Simulation summary

TlSbH2Cl8 (P-1); r2SCAN+rVV10 shifted to the HSE06 gap; RI (long-wavelength limit): 1.80; high-frequency relative permittivity: 3.26; real part of the complex refractive index at 589 nm: 1.85; optical birefringence (λ → ∞): 0.078; birefringence at 589 nm: 0.083; Abbe number: 20
BaZnOSe (P3m1); r2SCAN shifted to the HSE06 gap; RI (long-wavelength limit): 2.21; high-frequency relative permittivity: 4.89; real part of the complex refractive index at 589 nm: 2.33; optical birefringence (λ → ∞): 0.232; birefringence at 589 nm: 0.303; Abbe number: 13
YBi2S4Cl (C2/m); r2SCAN+rVV10 shifted to the HSE06 gap; RI (long-wavelength limit): 2.85; high-frequency relative permittivity: 8.10; real part of the complex refractive index at 589 nm: 3.10; optical birefringence (λ → ∞): 0.139; birefringence at 589 nm: 0.174; direct optical absorption onset E_onset at 1 μm⁻¹: 2.94 eV
RbPO3 (Cmcm); r2SCAN shifted to the HSE06 gap; RI (long-wavelength limit): 1.48; high-frequency relative permittivity: 2.20; real part of the complex refractive index at 589 nm: 1.49; optical birefringence (λ → ∞): 0.026; birefringence at 589 nm: 0.027; Abbe number: 79
Cu6OF11 (P1); r2SCAN shifted to the HSE06 gap; RI (long-wavelength limit): 2.07; high-frequency relative permittivity: 4.27; real part of the complex refractive index at 589 nm: 1.92; optical birefringence (λ → ∞): 0.388; birefringence at 589 nm: 0.762; direct optical absorption onset E_onset at 1 μm⁻¹: 1.75 eV
ZnBeI4 (I222); r2SCAN+rVV10 shifted to the HSE06 gap; RI (long-wavelength limit): 2.01; high-frequency relative permittivity: 4.03; real part of the complex refractive index at 589 nm: 2.07; optical birefringence (λ → ∞): 0.085; birefringence at 589 nm: 0.094; Abbe number: 24
LiMgRhF6 (P42nm); r2SCAN shifted to the HSE06 gap; RI (long-wavelength limit): 1.57; high-frequency relative permittivity: 2.47; real part of the complex refractive index at 589 nm: 1.59; optical birefringence (λ → ∞): 0.049; birefringence at 589 nm: 0.053; Abbe number: 55
PbH3SBr3 (Cm); r2SCAN+rVV10 shifted to the HSE06 gap; RI (long-wavelength limit): 2.09; high-frequency relative permittivity: 4.37; real part of the complex refractive index at 589 nm: 2.19; optical birefringence (λ → ∞): 0.068; birefringence at 589 nm: 0.092; Abbe number: 16
Cs2SnO12H6 (P-3); r2SCAN+rVV10 shifted to the HSE06 gap; RI (long-wavelength limit): 1.66; high-frequency relative permittivity: 2.74; real part of the complex refractive index at 589 nm: 1.67; optical birefringence (λ → ∞): 0.014; birefringence at 589 nm: 0.013; Abbe number: 53
AgRhSe2 (R-3m); r2SCAN shifted to the HSE06 gap; RI (long-wavelength limit): 3.42; high-frequency relative permittivity: 11.7; real part of the complex refractive index at 589 nm: 4.45; optical birefringence (λ → ∞): 0.020; birefringence at 589 nm: 0.031; direct optical absorption onset E_onset at 1 μm⁻¹: 1.69 eV
CsBa2Co2F11 (I-4m2); r2SCAN+U shifted to the HSE06 gap; RI (long-wavelength limit): 1.54; high-frequency relative permittivity: 2.36; real part of the complex refractive index at 589 nm: 1.56; optical birefringence (λ → ∞): 0.012; birefringence at 589 nm: 0.011; Abbe number: 39
K2HgPo (Fm-3m); r2SCAN shifted to the HSE06 gap with spin–orbit coupling; RI (long-wavelength limit): 2.88; high-frequency relative permittivity: 8.27; real part of the complex refractive index at 589 nm: 3.80; direct optical absorption onset E_onset at 1 μm⁻¹: 1.45 eV; calculated optical absorption onset relative to Eg: 0.00 eV; direct optical absorption onset E_onset at 10 μm⁻¹: 1.77 eV
Ca3PbF2 (Cmcm); r2SCAN shifted to the HSE06 gap; RI (long-wavelength limit): 3.31; high-frequency relative permittivity: 10.9; real part of the complex refractive index at 589 nm: 3.26; optical birefringence (λ → ∞): 0.597; birefringence at 589 nm: 1.586; direct optical absorption onset E_onset at 1 μm⁻¹: 1.32 eV
ZnFeSnO4 (Imma); r2SCAN+U shifted to the HSE06 gap; RI (long-wavelength limit): 2.01; high-frequency relative permittivity: 4.05; real part of the complex refractive index at 589 nm: 2.07; optical birefringence (λ → ∞): 0.028; birefringence at 589 nm: 0.034; direct optical absorption onset E_onset at 1 μm⁻¹: 2.76 eV
RbGdBeF6 (P21/m); r2SCAN shifted to the HSE06 gap; RI (long-wavelength limit): 1.44; high-frequency relative permittivity: 2.08; real part of the complex refractive index at 589 nm: 1.45; optical birefringence (λ → ∞): 0.011; birefringence at 589 nm: 0.011; Abbe number: 130
perovskite MnTiO3; r2SCAN+U shifted to the HSE06 gap; RI (long-wavelength limit): 2.37; high-frequency relative permittivity: 5.60; real part of the complex refractive index at 589 nm: 2.51; optical birefringence (λ → ∞): 0.042; birefringence at 589 nm: 0.055; Abbe number: 11; vs observed: MnTiO3 (pyrophanite): refractive index 2.48 (at 589 nm, anisotropic crystal); MnTiO3 (pyrophanite, R-3): size of the birefringence 0.27 (at 589 nm)